DFT results

Calculations on w-ZnO with 12.5% Ga and 6.25% compensating vacancies on the cation sublattice (cell and ions relaxed to zero stress, one Zn39Ga6O48 SQS cell, single ferroelectric domain) with r²SCAN (remark: not checked against measurements) yield an elastic modulus C11 of 182 GPa, an elastic modulus C12 of 107 GPa, an elastic modulus C13 of 90 GPa, an elastic modulus C33 of 178 GPa and an elastic modulus C44 of 37 GPa.
Calculations on the reaction N-H* + WF6 → N-WF5* + HF (first ligand exchange) on α-cristobalite SiO2(101) with a surface NH2 density of 4.9 nm⁻² (cell area 1.63 nm²) with HSE06-D3(BJ)//r2SCAN+rVV10 with a ωB97M-V cluster correction (remark: not checked against measurements; the surface is metastable, as it has a lower form) yield an adsorption energy prior to reaction (negative values indicate binding) of -0.92 eV, a net energy change from isolated reactants to isolated products of 0.16 eV, a reaction energy from isolated reactants to adsorbed products (before desorption) of -0.49 eV and a ΔE_des (gaseous product) of 0.65 eV.
With r2SCAN+rVV10, we obtain for zinc-blende-type Al0.67Sc0.33N alloyed with Mg and Hf at cation fractions of 4.17% and 4.17%, respectively (zero pressure, one Al28Sc16Hf2Mg2N48 SQS) (remark: not checked against measurements) a relative energy with respect to the wurtzite phase of 121.6 meV per formula unit.
With PBEsol ΔSCF on r2SCAN+rVV10 geometries, we obtain for a C atom (in C2H5S; bonded to 2 H, C and S) of reacted EtSH (split into C2H5S (on Y) and H (on O)) on hydroxylated bixbyite Y2O3(111) surface with 3.1 bridging OH groups per nm² (surface coverage 0.52 nm⁻²) (remark: its lab check passed, but had no case like this; other products may be lower) a C 1s core ionization energy (relative to the vacuum level of the surface with no adsorbate, calibrated using one experimental peak) of 289.31 eV.
Calculations on an isolated In adatom on Ta(110) with r2SCAN+rVV10 yield a distance to the closest Ta atom at the transition state for the easiest surface hop of 2.88 Å, an adatom height at the transition state of the easiest hop, relative to the clean surface's outermost atom of 2.43 Å, an atoms-in-molecules (AIM) charge at the saddle point of the minimum-barrier hop of 0.00 e and a magnitude of the Hirshfeld atomic spin population N↑ − N↓ of the adatom at the easiest hop's saddle point of 0.20 μB.
Calculations on interstitial Mo in Al8SbAs7 (space group F-43m) (an ordered alloy) with HSE (remark: a lower state may be missing; a further charge may be stable; this method missed its lab check) yield a q_min (lowest stable charge state) of 0.00 e.
With rev-vdW-DF2, we obtain for loss of the Cp ligand from surface-bound AlCpCl2, with AlCl2 and Cp both left adsorbed, on Al/Co-terminated CoAl(110) (remark: this method missed its lab check; an adsorbate's ring lies on the surface, and has nearly left its metal) an activation barrier relative to the adsorbed reactant of 0.64 eV.
Calculations on an O vacancy in amorphous In-Si oxide (In:Si = 14:1) (Fermi level at the conduction band minimum, against ½O2) with HSE (remark: a learned potential made the glass; not checked against measurements) yield a root-mean-square deviation of the formation energy from its site average, charge +2 of 0.71 eV.
With PBEsol on r2SCAN geometries, we obtain for Cu impurity in NiSi2 (space group Fm-3m) (rich limits from the elemental reference phases or the onset of spontaneous vacancy formation, neglecting secondary compound phases) (remark: not checked against measurements) a Q_int (equilibrium, Ni-rich, from the most stable site) of 4.34 eV and a Q_int (equilibrium, Si-rich, from the most stable site) of 3.66 eV.
Calculations on the reaction Si(CH3)2(N(C(CH3)(NCH(CH3)2))(CH(CH3)2))* → iPr-amd* + Si(CH3)2* on Co(0001) (iPr-amd: N,N'-diisopropylacetamidinate) with r2SCAN+rVV10//rev-vdW-DF2 (remark: not checked against measurements) yield a ΔE_rxn (species adsorbed separately) of -0.32 eV.
Calculations on an O atom (of a hydroxyl; neighbours In at 2.18 Å (which has 6 O), In at 2.19 Å (6 O); H at 0.970 Å; 0.97 Å from the defect) at interstitial H (charge +1; as a hydroxyl; nearest metals In at 2.7 Å, In at 2.8 Å, Zn at 2.9 Å, Zn at 2.9 Å and Ga at 3.1 Å) in amorphous In-Ga-Zn oxide (In:Ga:Zn = 1:1:2) (1 eV broadening, energy scale calibrated to ZnO's measured peak) with LAK with a full core hole on r2SCAN geometries (remark: not checked against measurements; a learned potential made the glass) yield an O K-edge absorption cross section at the 1st of 3 peaks of 1.29 Mb, an O K-edge XAS intensity at the top of peak 2 of 3 (as a cross section) of 0.90 Mb and an O K-edge NEXAFS cross section at the 3rd of 3 maxima of 0.47 Mb.
With HSE06 ΔSCF on r2SCAN+rVV10 geometries, we obtain for a C atom (in C5HF6O2; bonded to 3 F and C; one of 2 alike) of reacted hexafluoroacetylacetone (enol) (split into C5HF6O2 (on N and Si) and H (on N)) on pristine β-Si3N4(0001) (surface coverage 0.67 nm⁻²) (remark: its lab check passed, but had no case like this; the surface is metastable, as it has a lower form; other products may be lower) a C 1s core ionization energy (relative to the vacuum level of the surface with no adsorbate, calibrated using one experimental peak) of 297.36 eV.
Calculations on Co diffusion along the Σ11 (332)[1-10] symmetric tilt grain boundary in fcc Cu with GGA-PBEsol (remark: the same calculation in r2SCAN missed its lab check) yield an activation energy for diffusion along [1-10] (including any defect formation energy) of 1.38 eV, an activation energy for diffusion along [11-3] (including any defect formation energy) of 1.69 eV, a change in diffusion activation energy from bulk to boundary (direction of lowest activation energy) of -0.98 eV and an Ea,gb(min) − Ea,bulk + ΔE_seg of -0.98 eV.
With r2SCAN on r2SCAN+rVV10 geometries, we obtain for a surface O atom (bonded to 2 Al, and to W of the adsorbate; 0.1 Å above the adsorbate-free surface's top heavy atom) beside reacted WF6 (split into F5W (on Al and O) and F (on Al)) on bare a-Al2O3 surface (surface coverage 0.90 nm⁻²) (remark: one small patch, and a learned potential made the glass; other products may be lower) a ground-state partial charge on O from Bader analysis of -1.40 e and an O Bader charge (core-hole state, incl. hole charge) of -0.84 e.
Calculations on the point defect Ru(i) in ordered Mg0.75Cd0.25Te (space group P-43m) (atomically ordered alloy, growth limit most favourable to defect formation, ruthenium chemical potential of 0 eV measured from the element) with r2SCAN+rVV10 with HSE06 band edges (remark: a lower state may be missing; not checked against measurements) yield a formation energy at the VBM for charge state +2 of 1.21 eV, a formation energy at the VBM for charge state +1 of 1.76 eV, a formation energy at the VBM for charge state 0 of 3.32 eV, a formation energy at the VBM for charge state -1 of 5.74 eV, a formation energy at the VBM for charge state -2 of 8.65 eV and an energy of defect formation with the Fermi level at the gap centre of 3.14 eV.
Calculations on an O atom (bonded to 1 In and 2 Ga at 1.84 to 2.23 Å) in amorphous In-Ga-Zn oxide (In:Ga:Zn = 1:4:1) (defect-free, quenched sample 4) with r2SCAN with semicore states (remark: such values missed their lab check; a learned potential made the glass) yield a ¹⁷O quadrupole coupling constant (C_Q) of 5.13 MHz.
Calculations on a freestanding NW (wire axis ∥ [110], D = 0.64 nm) of Mo3Al (space group Pm-3n) (periodic Al4Mo11 cell of 15 atoms, current parallel to the wire, at 300 K) with PBEsol on rescaled r2SCAN geometries (remark: not checked against measurements) yield a ballistic conductance Gb of 2.40 G₀, an area-specific ballistic conductance G_bal/A of 0.580 ×10¹⁵ S/m², a ballistic conductance per area normalized to the bulk value of 1.19 and a conductivity relative to bulk at the same constant relaxation time of 0.627.
Calculations on interstitial As in MgZn3Se4 (space group P-43m) (an ordered alloy, with the pure elements as reservoirs) with HSE (remark: a lower state may be missing; not checked against measurements) yield an energy of defect formation with the Fermi level at the gap centre of 3.00 eV, a favored charge state for the Fermi level at the gap center of 1 e, a formation energy at the VBM for charge state +1 of 1.68 eV and a formation energy at the VBM for charge state -1 of 5.20 eV.
With r2SCAN ΔSCF on r2SCAN+rVV10 geometries, we obtain for a Si atom (in Cl5Si2; bonded to 2 Cl and Si, and to O of the surface) of the adsorbed product of the step O-H* + Si2Cl6 → O-Si(SiCl3)Cl2* + HCl (SiCl3 = trichlorosilyl) on hydroxylated SnO2(110) surface of rutile carrying 4.7 terminal plus 4.7 bridging OH per nm² (surface coverage 0.78 nm⁻²) (remark: its lab check passed, but had no case like this; the product may have lower forms) a Si 2p3/2 core ionization energy (relative to the vacuum level of the surface with no adsorbate, calibrated using one experimental peak) of 107.43 eV.
Calculations on MoO2(acetylacetonate)2 adsorbed on Mo(110) with an H precoverage of 4.6 nm⁻² (1.75 nm² cell, acac: acetylacetonate) with optB88-vdW//rev-vdW-DF2 (remark: the same calculation in rev-vdW-DF2 missed its lab check on clean surfaces; an adsorbed state may be short-lived) yield a change in adsorption energy relative to the clean surface (positive = weaker binding) of 0.04 eV.
With RPBE on rescaled r2SCAN geometries, we obtain for iodine trapped by the titanium vacancy in TiC (space group Fm-3m) (iodine with 6 C in its first coordination shell) (remark: not checked against measurements; the small cell strains the interstitial, raising its energy; the lone vacancy reconstructs, with host C displaced off the lattice sites) an interstitial I–vacancy binding energy without zero-point correction (positive = attractive) of 4.84 eV and an I–vacancy binding energy (relative to interstitial I, positive for attraction, with r2SCAN ZPE correction) of 4.86 eV.
With r2SCAN + transition-state theory, we obtain for interstitial O in amorphous InGaZnO4 of low density (4.75 g/cm³) (mean over sites) (remark: a learned potential made the glass; not checked against measurements; a lower hop is often missed) a log10 ν for the lowest-barrier move of the extra oxide ion, ν in s⁻¹, q = -2, at 100 °C of 3.4, a log10 ν for the lowest-barrier move of the extra oxide ion, ν in s⁻¹, q = -2, at 250 °C of 6.2 and a log10 ν for the lowest-barrier move of the extra oxide ion, ν in s⁻¹, q = -2, at 400 °C of 7.7.
With r²SCAN, we obtain for cubic (zinc blende) Al0.67Sc0.33N with 8.33% cation substitution by Zn and 8.33% anion substitution by O (zero pressure, one Al28Sc16Zn4N44O4 SQS) (remark: not checked against measurements) a lattice constant a of 4.551 Å.
Calculations on the (Fe(Ga)–As(N)) defect complex in wurtzite GaN (charge +2, spin 5/2, about Cs symmetry, nucleus: Ga with 4 N at 1.93 to 1.96 Å, 3.27 Å from the atom with the most spin, mean of 4 alike) with DD-PBE0 on HSE06 geometries (remark: a state with opposed spins is lower; not HSE06's ground state; the isotropic part lacks core polarization) yield an isotropic hyperfine parameter a(⁶⁹Ga) of 8.92 MHz and a dipolar hyperfine coupling T(⁶⁹Ga) (A∥ = A_iso + 2T) of 1.32 MHz.